Simulation summary

| Compound | Symmetry | Case | Functional | Remark | DOS within ~0.2 eV of E<sub>F</sub> [states/eV per atom] |
|---|---|---|---|---|---|
| LiZn3 | P63/mmc | (0001) surface, 6.4 Å film | PBEsol+D3(BJ) | - | 0.381 |
| CSiZr<sub>2</sub> | Pmc2<sub>1</sub> | (0 1 0) surface, 10.1 Å slab | r2SCAN | - | 0.434 |
| 2H-TaS2 | P63/mmc | - | LDA | - | 0.758 |
| LiAg | - | (110) film, about 13 Å thick | r2SCAN | doubtful | 0.304 |
| Li3Ga2 | R-3m | (0001) surface, 9.2 Å film | r2SCAN | - | 0.447 |
| ordered NiGe<sub>0.5</sub>Si<sub>0.5</sub> | Pmc2<sub>1</sub> | (0 1 0) surface, 17.3 Å slab | PBEsol | - | 0.440 |
| N<sub>2</sub>TaV | Imm2 | (1 0 0) surface, 7.1 Å slab | PBE | - | 0.693 |
| FeB-type titanium monosilicide | Pnma | (0 0 1) surface, 9.9 Å slab | RPBE | - | 0.831 |